{"compound": "Hf2TiS3Se3", "space_group": "Cm", "system": "-1.5% equibiaxial strain in (001)", "method": "r2SCAN+D3(BJ)", "longest distance from Hf to its first shell of neighbours [Å]": 2.637, "strain normal to the (001) plane [%]": 0.699}
{"compound": "Pb5STe4", "space_group": "I4/mmm", "method": "revPBE", "mean electron mass [m_e]": 0.20}
{"compound": "PbCd5S2Se4", "space_group": "Cm", "system": "+1.5% [010] uniaxial strain, lateral dimensions fixed", "method": "LDA", "mean electron mass [m_e]": 0.18}
{"compound": "Ti8CN3", "space_group": "C222", "system": "+3% equibiaxial strain in (001)", "method": "GFN1-xTB (tight binding)", "energy relative to the unstrained cell [meV/atom]": 18.98, "mean in-plane stress, positive in tension [GPa]": 7.635}
{"compound": "Pt2InP", "space_group": "Pmn2_1", "system": "+1% [001] uniaxial strain", "method": "PBEsol", "lattice constant a [Å]": 3.464, "lattice constant b [Å]": 6.460, "lattice constant c [Å]": 6.023, "density [g/cm³]": 13.21, "mean distance to the nearest neighbour [Å]": 2.465, "shortest distance from P to its first shell of neighbours [Å]": 2.370}
{"compound": "Ga5P2As2Sb", "space_group": "Cm", "method": "PBEsol+D3(BJ)", "mean electron mass [m_e]": 0.05}
{"compound": "AgGaSn", "space_group": "I4mm", "system": "+2% equibiaxial strain in (001)", "method": "PBEsol", "density of states within about 0.2 eV of the Fermi level [states/eV per atom]": 0.408, "mean in-plane stress, positive in tension [GPa]": 0.442}
{"compound": "KLaTiO4", "space_group": "P4/nmm", "system": "+1.6% biaxial strain in the (001) plane", "method": "r2SCAN", "strain normal to the (001) plane [%]": -1.722}
{"compound": "tin dioxide", "space_group": "P6_222", "method": "AM05", "remark": "doubtful", "hole mass (harmonic mean over directions) [m_e]": 4.180}
{"compound": "HZO", "space_group": "R-3m", "method": "PBEsol", "energy of formation [eV/atom]": -3.6}
{"compound": "Ti4C3N", "space_group": "Pm-3m", "method": "PET-MAD-S 1.6 (machine-learned potential)", "volume [Å³/atom]": 10}
{"compound": "PbCl2", "system": "sheet, +3% biaxial strain in its plane", "method": "PBEsol", "lowest optical phonon at the zone centre (negative if imaginary) [cm⁻¹]": 74.57}
{"compound": "CsCl-type LiAg", "space_group": "Pm-3m", "method": "LDA", "bulk modulus [GPa]": 59}
{"compound": "In7PAs3Sb3", "space_group": "Imm2", "method": "PET-OMAD-S (machine-learned potential)", "lowest optical phonon at the zone centre (negative if imaginary) [cm⁻¹]": 28.57}
{"compound": "Rb2Cs2PBr", "space_group": "R-3m", "system": "at the lattice parameters of Rb2Cs2PCl", "method": "LDA", "bulk modulus [GPa]": 16}
{"compound": "zinc-blende SiGe", "space_group": "F-43m", "system": "+1% [111] uniaxial strain", "method": "GFN1-xTB (tight binding)", "computed smallest direct gap [eV]": 1.826}